First-principles data

PBEsol on HSE06 geometries gives a substitutional Au dopant in germanium-I (at the measured lattice, charge -2, spin 1/2, about Cs symmetry, nucleus: Ge with 4 Ge at 2.45 to 2.46 Å, 2.45 Å from the atom with the most spin, mean of 2 alike) (remark: not a gapped ground state in this method; sensitive to the k-mesh; the isotropic part lacks core polarization) an isotropic hyperfine coupling A_iso of the ⁷³Ge nucleus of -9.54 MHz and an anisotropic ⁷³Ge hyperfine coupling constant b (A∥ = a + 2b) of -0.94 MHz.